Calculated properties

Crystal & Space group & Case & Functional & Remark & Result & observed \\
\hline
ZrPtSi2 & R-3m & - & AM05 & - & DOS within ~0.2 eV of EF 0.224 states/eV per atom; ⟨vF⟩ 5.546 10⁵ m/s; orientationally averaged unscreened plasma frequency 3.699 eV; intraband plasma energy for polarisation parallel to the basal plane 3.553 eV; free-carrier plasma energy in the c direction 3.974 eV; orientationally averaged ρλ figure of merit 23.63 10⁻¹⁶ Ω m² & - \\
SrPdSb & P-6m2, #187 & +3% uniaxial strain along [1-100], other dimensions held & r²SCAN-L & - & DOS within ~0.2 eV of EF 0.549 states/eV per atom; ⟨vF⟩ 5.561 10⁵ m/s; σ_uniaxial (tensile > 0) 3.420 GPa & - \\
Hf2VRu & P4/mmm & - & GGA-PBEsol & not the ground state & DOS within ~0.2 eV of EF 1.282 states/eV per atom; ⟨vF⟩ 3.428 10⁵ m/s; spin polarization near the Fermi level -9.92 %; isotropic shear modulus μ (Hill approximation) 74.67 GPa; isotropic Young's modulus in the Voigt–Reuss–Hill (VRH) scheme 194.5 GPa; c11 261.2 GPa & - \\
orthorhombic copper(II) telluride & - & +3% biaxial strain in the (001) plane & rVV10 & - & DOS within ~0.2 eV of EF 0.481 states/eV per atom; ⟨vF⟩ 5.585 10⁵ m/s; half-trace of the in-plane stress tensor (compression negative) 1.643 GPa & - \\
SrCa3Ag & Pm-3m, #221 & - & GGA-PBEsol & doubtful & DOS within ~0.2 eV of EF 1.204 states/eV per atom & - \\
Pb5Si3 & P-43m, #215 & - & optB86b-vdW & - & DOS within ~0.2 eV of EF 0.182 states/eV per atom & - \\
MgHfAg4 & Cmmm, #65 & - & OFR2 & - & DOS within ~0.2 eV of EF 0.397 states/eV per atom & - \\
YRuSi & P4/nmm, #129 & on the lattice of YFeSi & r²SCAN & - & DOS within ~0.2 eV of EF 0.682 states/eV per atom & - \\
Ti3NiPd2Ge3 & Amm2, #38 & +4.5% uniaxial strain along [100] & r²SCAN & - & DOS within ~0.2 eV of EF 0.587 states/eV per atom; strain energy per atom 13.84 meV atom⁻¹; σ_uniaxial (tensile > 0) 6.757 GPa & - \\
GaP & Fm-3m & on the lattice of InP & WC+SOC & - & DOS within ~0.2 eV of EF 0.682 states/eV per atom; ⟨vF⟩ 7.350 10⁵ m/s & - \\
Ti4MoCu3 & P4/mmm, #123 & - & LDA & - & DOS within ~0.2 eV of EF 1.266 states/eV per atom; spin polarization near the Fermi level -0.88 %; largest local spin magnetic moment μ_spin 0.377 μB & - \\
CaInSeS & R3m, #160 & - & r²SCAN & - & DOS within ~0.2 eV of EF 0.719 states/eV per atom; ⟨vF⟩ 2.282 10⁵ m/s & - \\
Fe9Ge & C2/m, #12 & - & GGA-PBEsol & - & DOS within ~0.2 eV of EF 0.917 states/eV per atom; spin polarization near the Fermi level -0.04 %; isotropic shear modulus μ (Hill approximation) 90.88 GPa; isotropic Young's modulus in the Voigt–Reuss–Hill (VRH) scheme 234.7 GPa; largest local spin magnetic moment μ_spin 2.344 μB; Poisson's ratio (Hill) 0.291 & - \\
Zr3S4Te2 & P3m1, #156 & - & vdW-DF3-opt2 & - & DOS within ~0.2 eV of EF 0.273 states/eV per atom & - \\
ZrAl2Si & I-4m2, #119 & - & PBEsol+SOC & - & DOS within ~0.2 eV of EF 0.229 states/eV per atom; ⟨vF⟩ 4.050 10⁵ m/s & - \\
ordered In0.5Al1.5NAs & P3m1, #156 & - & GGA-PBEsol & - & DOS within ~0.2 eV of EF 0.085 states/eV per atom & - \\
CaPd2Pt2Ag & Imm2, #44 & - & r²SCAN & - & DOS within ~0.2 eV of EF 0.551 states/eV per atom; isotropic shear modulus μ (Hill approximation) 57.12 GPa; isotropic Young's modulus in the Voigt–Reuss–Hill (VRH) scheme 151.1 GPa; Poisson's ratio (Hill) 0.322; vL (polycrystal) 4.308 km s⁻¹; shear sound speed (polycrystalline) 2.206 km s⁻¹ & - \\
MgYAu2 & Fm-3m & - & GGA-PBEsol & - & DOS within ~0.2 eV of EF 0.534 states/eV per atom; ⟨vF⟩ 7.262 10⁵ m/s; isotropic shear modulus μ (Hill approximation) 21.09 GPa; isotropic Young's modulus in the Voigt–Reuss–Hill (VRH) scheme 58.93 GPa; c11 123.9 GPa; c12 81.05 GPa & - \\
SnSi3Ge4 & P3m1 & at 1.5 GPa & optB88-vdW & - & DOS within ~0.2 eV of EF 0.112 states/eV per atom & - \\
CsVS2 & C2/c & - & GGA-PBEsol & - & DOS within ~0.2 eV of EF 0.555 states/eV per atom; spin polarization near the Fermi level -53.27 %; isotropic shear modulus μ (Hill approximation) 9.48 GPa; isotropic Young's modulus in the Voigt–Reuss–Hill (VRH) scheme 24.64 GPa; largest local spin magnetic moment μ_spin 0.374 μB; Poisson's ratio (Hill) 0.299 & - \\
hcp Cu & P63/mmc & - & r²SCAN & - & DOS within ~0.2 eV of EF 0.312 states/eV per atom; ⟨vF⟩ 9.974 10⁵ m/s; orientationally averaged unscreened plasma frequency 8.940 eV; intraband plasma energy for polarisation parallel to the basal plane 8.853 eV; free-carrier plasma energy in the c direction 9.111 eV; orientationally averaged ρλ figure of merit 6.652 10⁻¹⁶ Ω m² & Cu (Fm-3m): plasma energy 8.9 eV, plasma energy 9.3 eV (optical constants) \\
Ta6NiPt3 & Amm2, #38 & +1.5% biaxial strain in the (100) plane, other dimensions held & HSE12s & - & DOS within ~0.2 eV of EF 0.655 states/eV per atom; strain energy per atom 12.07 meV atom⁻¹; half-trace of the in-plane stress tensor (compression negative) 7.497 GPa & - \\
YTiPO & P4/nmm & on the lattice of YRuPO & rMS-RPBEl & - & DOS within ~0.2 eV of EF 0.398 states/eV per atom & - \\
CaGa3Al4 & P4/mmm, #123 & on the lattice of SrGa3Al4 & vdW-DF-cx & - & DOS within ~0.2 eV of EF 0.273 states/eV per atom & - \\